Simulation summary

Q: What does PBEsol give for BaNi2Ge2O7 in I4/mmm (remark: not the ground state; without LO-TO splitting)?
A: The ω_max(Γ) is 633 cm^-1.

Q: What does r2SCAN give for ZnHfAs2 in R-3m, #166 (remark: without LO-TO splitting)?
A: The ω_max(Γ) is 204 cm^-1.